rhombohedral BaMg2Zn2Ge2 (barium magnesium zinc germanide) (R-3m) | DFT-HSE06 | N(E) within ~0.4 eV of EF: 0.194 states/eV per atom
cubic Zr3InC (zirconium indium carbide) (Pm-3m), neutral boron in an interstitial position, 40 atoms per supercell | OFR2 | N(E) within ~0.4 eV of EF: 0.519 states/eV per atom
Ba2AgZn3Sn4 (P-4m2) | SG4 | N(E) within ~0.4 eV of EF: 0.333 states/eV per atom
Hf6BGe2 (P31m), W substituting for Hf (14-fold site), 1 in 18 | DFT-HSE06 | N(E) within ~0.4 eV of EF: 0.308 states/eV per atom
orthorhombic Sc-Mo-Al-In compound ScMo2Al3In (Fmm2) | DFT-r2SCAN | N(E) within ~0.4 eV of EF: 0.465 states/eV per atom | Voigt–Reuss–Hill shear modulus: 84.14 GPa | modulus of elasticity (Hill average): 209.9 GPa | formation energy referenced to the I4/mmm phases of ScMo2Al4 and ScMo2In4: 20.19 meV/atom | Poisson's ratio from the Hill-averaged bulk and shear moduli: 0.247 | longitudinal sound velocity vl (polycrystalline): 6.509 km s⁻¹
Cs2NbI6 (Fm-3m) | vdW-DF3-opt1 | N(E) within ~0.4 eV of EF: 0.734 states/eV per atom
tetragonal CuAl2Se4 (copper aluminum selenide) (P-42m), phosphorus incorporated on the selenium sublattice, 1 out of 16 | r2SCAN+SOC | N(E) within ~0.4 eV of EF: 0.438 states/eV per atom
Fe3Ru5Co2Ni4 (Amm2) | BEEF-vdW | N(E) within ~0.4 eV of EF: 1.425 states/eV per atom | spin polarisation in the vicinity of the Fermi level: -8.11 % | max. atomic spin moment ms: 2.510 μ_B
PdNiAgIn2 (P3m1) | DFT-HSE06 | N(E) within ~0.4 eV of EF: 0.387 states/eV per atom
HfAsP (P4/nmm), V substituting for Hf, 1 in 8 | optB88-vdW | N(E) within ~0.4 eV of EF: 0.322 states/eV per atom
orthorhombic Pd-Al compound Pd5Al3 (Pbam), gallium incorporated on the aluminum sublattice (8-fold site), 1 out of 12 | DFT-PBEsol | N(E) within ~0.4 eV of EF: 0.329 states/eV per atom
Au3Cu2Ge (P4/mmm), As substituting for Ge, 1 in 4 | r2SCAN-L (remark: doubtful) | N(E) within ~0.4 eV of EF: 0.334 states/eV per atom
L12 TaCo3 (Pm-3m), Pb substituting for Ta, 1 in 8 | DFT-PBEsol | N(E) within ~0.4 eV of EF: 1.194 states/eV per atom
cubic BaFeO3 (Pm-3m) | DFT-r2SCAN | N(E) within ~0.4 eV of EF: 0.159 states/eV per atom | max. atomic spin moment ms: 3.404 μ_B
ScRhNi4 (F-43m) | SCAN+rVV10 | N(E) within ~0.4 eV of EF: 1.128 states/eV per atom | spin polarisation in the vicinity of the Fermi level: -54.23 % | max. atomic spin moment ms: 0.619 μ_B
Zr2Ta3C5 (R-3m) | DFT-HSE06 | N(E) within ~0.4 eV of EF: 0.226 states/eV per atom